Te$_3$Se$_5$O$_{18}$ (R3)
functional: PBE0
remark: doubtful: it includes the strain energy of another functional's geometry
formation energy referenced to the R$\bar{3}$ phases of Te$_4$O$_9$ and Se$_4$O$_9$: 51.40 meV/atom

TeSe$_7$O$_{18}$ (R3)
functional: HSE06+D3(BJ)
remark: doubtful: it includes the strain energy of another functional's geometry
formation energy referenced to the R$\bar{3}$ phases of Te$_4$O$_9$ and Se$_4$O$_9$: -42.76 meV/atom